- the reaction SiH3N(CH3)2* → SiH2N(CH3)2* + H* on Co/Si-terminated CoSi(100) precovered with 2.6 acac per nm², 1.56 nm² cell, acac: acetylacetonate: harmonic transition-state theory on RPBE//rev-vdW-DF2 (remark: it may split as it lands; may be too fast, as any rise to the separated fragments isn't counted; the reactant is unbound in this method, so this means little) log10 of the forward rate constant in s⁻¹ (200 °C) 0.2, log10 of the forward rate constant in s⁻¹ (300 °C) 1.9, log10 of the forward rate constant in s⁻¹ (400 °C) 3.0
- reaction Ru(cymene)(chd)* → Ru(chd)* + cymene* on Ru(10-11), chd: 1,3-cyclohexadiene, cymene: p-cymene: harmonic transition-state theory on r2SCAN+rVV10//rev-vdW-DF2 (remark: the same calculation in rev-vdW-DF2 missed its lab check on barriers; the program warned about an electronic state; the path may rise further; only an estimate, as no saddle converged) log10 of the forward rate constant in s⁻¹ (200 °C) -1.7, log10 of the forward rate constant in s⁻¹ (300 °C) 0.8, log10 of the forward rate constant in s⁻¹ (400 °C) 2.6, log10 of the reaction probability per collision from the gas (300 °C) 0.0
- the reaction Ta((CH3)3CN)(N(CH3)2)(NH3)* → Ta((CH3)3CN)(N(CH3)2)(NH2)* + H* on N-terminated ε-TaN(10-11): harmonic transition-state theory on optB88-vdW//rev-vdW-DF2 (remark: the same calculation in rev-vdW-DF2 missed its lab check on barriers) log10 of the forward rate constant in s⁻¹ (200 °C) 7.9, log10 of the forward rate constant in s⁻¹ (300 °C) 8.7, log10 of the forward rate constant in s⁻¹ (400 °C) 9.3, log10 of the backward rate constant in s⁻¹ (300 °C, per site at unit coverages) -4.9
- Si₃H₈(ad) → SiH₃SiHSiH₃(ad) + H(ad) on Ni/Si-terminated NiSi(111) precovered with CO at 8.6 × 10¹⁴ cm⁻², 1.16 nm² surface supercell: harmonic transition-state theory on optB88-vdW//rev-vdW-DF2 (remark: the same calculation in rev-vdW-DF2 missed its lab check on clean surfaces' barriers; the surface itself rearranges; the barrier may be too high, as the path starts above the reactants' lowest state; the layer rearranges into a higher form than its reference, and a lower one may exist) log10 of the forward rate constant in s⁻¹ (200 °C) -8.3, log10 of the forward rate constant in s⁻¹ (300 °C) -5.0, log10 of the forward rate constant in s⁻¹ (400 °C) -2.7
- dissociation of adsorbed Al(C₂H₅)₃ into adsorbed Al(C₂H₅)₂ and C₂H₅ on Al-terminated Al₃Ta(110) with 5.0 preadsorbed I atoms per nm², 1.4 nm² surface supercell: harmonic transition-state theory on optB88-vdW//rev-vdW-DF2 (remark: the same calculation in rev-vdW-DF2 missed its lab check on clean surfaces' barriers; an adsorbed state may be short-lived; the saddle has no imaginary mode on a rigid slab; may be too fast, as any rise to the separated fragments isn't counted) log10 of the forward rate constant in s⁻¹ (200 °C) 10.1, log10 of the forward rate constant in s⁻¹ (300 °C) 10.3, log10 of the forward rate constant in s⁻¹ (400 °C) 10.4
- the reaction Al(CH3)2BrCl* → Al(CH3)2Cl* + Br* on Al-terminated D023-ZrAl3(110): harmonic transition-state theory on r2SCAN+rVV10//rev-vdW-DF2 (remark: the same calculation in rev-vdW-DF2 missed its lab check on barriers; DFT didn't follow the whole path) log10 of the forward rate constant in s⁻¹ (200 °C) 7.6, log10 of the forward rate constant in s⁻¹ (300 °C) 8.5, log10 of the forward rate constant in s⁻¹ (400 °C) 9.2, log10 of the backward rate constant in s⁻¹ (300 °C, per site at unit coverages) 4.0
- dissociation of adsorbed HI into adsorbed H and I on Mo(110) with 8.9 preadsorbed Cl atoms per nm², 1.12 nm² surface supercell: harmonic transition-state theory on optB88-vdW//rev-vdW-DF2 (remark: the same calculation in rev-vdW-DF2 missed its lab check on clean surfaces' barriers; the layer rearranges into a higher form than its reference, and a lower one may exist; the barrier may be too low, as DFT didn't follow the whole path) log10 of the forward rate constant in s⁻¹ (200 °C) 6.3, log10 of the forward rate constant in s⁻¹ (300 °C) 7.2, log10 of the forward rate constant in s⁻¹ (400 °C) 7.9, log10 of the backward rate constant in s⁻¹ (300 °C, per site at unit coverages) 4.4, log10 of the reaction probability per collision from the gas (300 °C, if the layer doesn't block it) -4.9
- F-transfer step from adsorbed PtF₅ to the Pt(111) surface, PtF₅* → PtF₄* + F*: harmonic transition-state theory on r2SCAN+rVV10//rev-vdW-DF2 (remark: the same calculation in rev-vdW-DF2 missed its lab check on barriers) log10 of the forward rate constant in s⁻¹ (200 °C) 6.8, log10 of the forward rate constant in s⁻¹ (300 °C) 7.9, log10 of the forward rate constant in s⁻¹ (400 °C) 8.6, log10 of the backward rate constant in s⁻¹ (300 °C, per site at unit coverages) 2.6
- reaction ScCp2Cl* → Sc(cyclo[CCHCHCHCH])CpCl* + H* on Sc/Si-terminated ScSi(010) (axes c < a < b): harmonic transition-state theory on RPBE//rev-vdW-DF2 log10 of the forward rate constant in s⁻¹ (200 °C) 6.8, log10 of the forward rate constant in s⁻¹ (300 °C) 7.9, log10 of the forward rate constant in s⁻¹ (400 °C) 8.7, log10 of the backward rate constant in s⁻¹ (300 °C, per site at unit coverages) 3.4, log10 of the reaction probability per collision from the gas (300 °C) -5.0
- surface decomposition of CH₂CHCHCH* to CHCHCHCH* + H* on the Al termination of Ni₂Al₃(10-11): harmonic transition-state theory on rev-vdW-DF2 (remark: this method missed its lab check on barriers) log10 of the forward rate constant in s⁻¹ (200 °C) 0.1, log10 of the forward rate constant in s⁻¹ (300 °C) 2.5, log10 of the forward rate constant in s⁻¹ (400 °C) 4.2, log10 of the backward rate constant in s⁻¹ (300 °C, per site at unit coverages) 4.0
- reaction Rh(cyclo[CH2CHCHCHCHCH])(MeCp)* → Rh(MeCp)* + cyclo[CH2CHCHCHCHCH]* on Rh(111): harmonic transition-state theory on optB88-vdW//rev-vdW-DF2 (remark: the same calculation in rev-vdW-DF2 missed its lab check on barriers; an adsorbate's ring lies on the surface, and has nearly left its metal; the barrier may be too low, as DFT didn't follow the whole path; the barrier may be far too high, as the path may not begin at the reactant's lowest pose) log10 of the forward rate constant in s⁻¹ (200 °C) 5.9, log10 of the forward rate constant in s⁻¹ (300 °C) 7.1, log10 of the forward rate constant in s⁻¹ (400 °C) 8.0
- reaction Cu(Cp)* → Cu* + (Cp)* on Cu(111): harmonic transition-state theory on RPBE//rev-vdW-DF2 log10 of the forward rate constant in s⁻¹ (200 °C) 1.2, log10 of the forward rate constant in s⁻¹ (300 °C) 3.2, log10 of the forward rate constant in s⁻¹ (400 °C) 4.6, log10 of the backward rate constant in s⁻¹ (300 °C, per site at unit coverages) 9.6
- reaction Ni(CH2CHCH2)(Cp)* → Ni(CH2CHCH2)* + (Cp)* on Al/Ni-terminated NiAl(110) precovered with 10.7 H per nm², 0.94 nm² surface supercell: harmonic transition-state theory on rev-vdW-DF2 (remark: this method missed its lab check on clean surfaces' barriers; a lower path may have been missed; DFT didn't follow the whole path; may be too fast, as any rise to the separated fragments isn't counted) log10 of the forward rate constant in s⁻¹ (200 °C) 3.4, log10 of the forward rate constant in s⁻¹ (300 °C) 5.0, log10 of the forward rate constant in s⁻¹ (400 °C) 6.1, log10 of the reaction probability per collision from the gas (300 °C, if the layer doesn't block it) -7.3
- elementary step NiCl* → Ni* + Cl* on the Si-terminated NiSi₂(111) surface bearing 15.6 pre-adsorbed Ni per nm², 1.15 nm² surface supercell: harmonic transition-state theory on RPBE//rev-vdW-DF2 (remark: the saddle has no imaginary mode on a rigid slab) log10 of the forward rate constant in s⁻¹ (200 °C) 4.5, log10 of the forward rate constant in s⁻¹ (300 °C) 6.0, log10 of the forward rate constant in s⁻¹ (400 °C) 7.0, log10 of the backward rate constant in s⁻¹ (300 °C, per site at unit coverages) 11.9
- reaction Ti(Cp)* + H* → Ti* + CpH* on Si/Ti-terminated C54-TiSi2(131) (axes a < b < c): harmonic transition-state theory on optB88-vdW//rev-vdW-DF2 (remark: the same calculation in rev-vdW-DF2 missed its lab check on barriers; only an estimate, as no saddle converged) log10 of the forward rate constant in s⁻¹ (200 °C, per site at unit coverages) -13.8, log10 of the forward rate constant in s⁻¹ (300 °C, per site at unit coverages) -9.0, log10 of the forward rate constant in s⁻¹ (400 °C, per site at unit coverages) -5.7, log10 of the backward rate constant in s⁻¹ (300 °C, per site at unit coverages) 5.9
- CH₃OH* dissociating to CH₃* + OH* on Mo/Si-terminated tetragonal MoSi₂ (110): harmonic transition-state theory on RPBE//rev-vdW-DF2 log10 of the forward rate constant in s⁻¹ (200 °C) -2.0, log10 of the forward rate constant in s⁻¹ (300 °C) 0.8, log10 of the forward rate constant in s⁻¹ (400 °C) 2.7, log10 of the backward rate constant in s⁻¹ (300 °C, per site at unit coverages) -3.5, log10 of the reaction probability per collision from the gas (300 °C) -13.5
- the reaction NiCp(NO)* → Ni(Cp)* + NO* on Ni-terminated δ-Ni2Si(100) (axes b < a < c) precovered with 2.9 N(CH3)2 per nm², 1.05 nm² cell: harmonic transition-state theory on rev-vdW-DF2 (remark: this method missed its lab check on clean surfaces' barriers; the layer rearranges into a higher form than its reference, and a lower one may exist; an adsorbate's ring lies on the surface, and has nearly left its metal; the barrier may be too high, as the path starts above the reactants' lowest state; may be too fast, as any rise to the separated fragments isn't counted) log10 of the forward rate constant in s⁻¹ (200 °C) 6.0, log10 of the forward rate constant in s⁻¹ (300 °C) 7.2, log10 of the forward rate constant in s⁻¹ (400 °C) 8.0
- SiBr₃Cl* dissociation to SiBr₂Cl* + Br* over Si-terminated HfSi(210) (lattice constants b < c < a): harmonic transition-state theory on optB88-vdW//rev-vdW-DF2 (remark: the same calculation in rev-vdW-DF2 missed its lab check on barriers) log10 of the forward rate constant in s⁻¹ (200 °C) 11.6, log10 of the forward rate constant in s⁻¹ (300 °C) 11.8, log10 of the forward rate constant in s⁻¹ (400 °C) 12.0, log10 of the backward rate constant in s⁻¹ (300 °C, per site at unit coverages) -10.1, log10 of the reaction probability per collision from the gas (300 °C) 0.0
- the reaction Al(C2H5)(acac)* → Al(acac)* + C2H5* on Al/Cu-terminated η2-CuAl(001) (axes b < c < a), acac: acetylacetonate: harmonic transition-state theory on rev-vdW-DF2 (remark: this method missed its lab check on barriers; the barrier may be too low, as DFT didn't follow the whole path; a much lower path may exist) log10 of the forward rate constant in s⁻¹ (200 °C) -3.8, log10 of the forward rate constant in s⁻¹ (300 °C) -0.6, log10 of the forward rate constant in s⁻¹ (400 °C) 1.6, log10 of the backward rate constant in s⁻¹ (300 °C, per site at unit coverages) 3.3
- reaction Ir(EtCp)(chd)* + O* → Ir(cyclo[CH2CHCHCHCHCH])(EtCp)* + OH* on Ir(211) precovered with 7.7 O per nm², 1.82 nm² cell, chd: 1,3-cyclohexadiene: harmonic transition-state theory on rev-vdW-DF2 (remark: this method missed its lab check on clean surfaces' barriers; an adsorbate's ring lies on the surface, and has nearly left its metal; may be too fast, as any rise to the separated fragments isn't counted) log10 of the forward rate constant in s⁻¹ (200 °C, per site at unit coverages) 0.3, log10 of the forward rate constant in s⁻¹ (300 °C, per site at unit coverages) 2.5, log10 of the forward rate constant in s⁻¹ (400 °C, per site at unit coverages) 4.1
- Cl transfer to the surface (SiHCl₃* → SiHCl₂* + Cl*) on the Si-terminated CoSi₂(111) slab with a preadsorbed Co layer of 5.4 atoms nm⁻², 1.12 nm² surface supercell: harmonic transition-state theory on r2SCAN+rVV10//rev-vdW-DF2 (remark: the same calculation in rev-vdW-DF2 missed its lab check on clean surfaces' barriers; may include the slab's own magnetism; it may split as it lands; the program warned about an electronic state; DFT didn't follow the whole path) log10 of the forward rate constant in s⁻¹ (200 °C) 9.2, log10 of the forward rate constant in s⁻¹ (300 °C) 9.8, log10 of the forward rate constant in s⁻¹ (400 °C) 10.2
- dissociation of adsorbed SiH₂I into adsorbed SiHI and adsorbed H on the Si-terminated (021) surface of ZrSi₂ (c < a < b setting): harmonic transition-state theory on RPBE//rev-vdW-DF2 (remark: a pose with a barely broken bond is lower) log10 of the forward rate constant in s⁻¹ (200 °C) 8.0, log10 of the forward rate constant in s⁻¹ (300 °C) 8.8, log10 of the forward rate constant in s⁻¹ (400 °C) 9.4
- the reaction SiH4* + F* → SiH3* + HF* on Si-terminated IrSi(011) (axes b < a < c) precovered with 5.1 F per nm², 1.57 nm² cell: harmonic transition-state theory on RPBE//rev-vdW-DF2 (remark: an adsorbed state may be short-lived; it may split as it lands; the surface itself rearranges; the layer rearranges into a higher form than its reference, and a lower one may exist; the barrier may be too high, as the path starts above the reactants' lowest state; DFT didn't follow the whole path) log10 of the forward rate constant in s⁻¹ (200 °C, per site at unit coverages) -1.2, log10 of the forward rate constant in s⁻¹ (300 °C, per site at unit coverages) 1.1, log10 of the forward rate constant in s⁻¹ (400 °C, per site at unit coverages) 2.7
- the reaction CF2C(O)CC(CF3)O* → CF3C(O)CC(CF)O* + F* on Al/Cu-terminated θ-CuAl2(101): harmonic transition-state theory on r2SCAN+rVV10//rev-vdW-DF2 (remark: the same calculation in rev-vdW-DF2 missed its lab check on barriers; the surface itself rearranges) log10 of the forward rate constant in s⁻¹ (200 °C) 7.8, log10 of the forward rate constant in s⁻¹ (300 °C) 8.7, log10 of the forward rate constant in s⁻¹ (400 °C) 9.3, log10 of the backward rate constant in s⁻¹ (300 °C, per site at unit coverages) -4.5